{"formula": "cubic diamond (C)", "case": "Hg on a lattice site, q = -1, S = 1/2, approximately C_3v symmetry", "xc": "DFT-HSE06", "N↑ − N↓ summed over all C atoms [electrons]": 0.84, "N↑ − N↓ summed over all Hg atoms [electrons]": 0.16}
{"formula": "zinc-blende SiC", "case": "Pt-for-Si substitution, 3C, charge state +1, S = 1/2, approximately C1 symmetry", "xc": "PBEsol on HSE06 geometries", "N↑ − N↓ summed over all C atoms [electrons]": 0.55, "N↑ − N↓ summed over all Pt atoms [electrons]": 0.22, "N↑ − N↓ summed over all Si atoms [electrons]": 0.24}
{"formula": "ferroelectric orthorhombic HfO2", "case": "complex of a C-for-O substitution and a Zr-for-Hf substitution, +1 charge state, spin-1/2, at the O site with 4 Hf neighbors at an average distance of 2.18 Å, near-C1 symmetry", "xc": "DD-PBE0 on HSE06 geometries", "remark": "the electron may be partly the host's own", "N↑ − N↓ summed over all C atoms [electrons]": 0.64, "N↑ − N↓ summed over all Hf atoms [electrons]": 0.11, "N↑ − N↓ summed over all O atoms [electrons]": 0.25, "N↑ − N↓ summed over all Zr atoms [electrons]": 0.00}
{"formula": "β-Ga2O3", "case": "C-for-O substitution, charge state -1, total spin 1/2, O site with CN = 3 (avg. O–Ga 1.87 Å), point group ≈ Cs", "xc": "r²SCAN on HSE06 geometries", "N↑ − N↓ summed over all C atoms [electrons]": 0.81, "N↑ − N↓ summed over all Ga atoms [electrons]": 0.03, "N↑ − N↓ summed over all O atoms [electrons]": 0.16}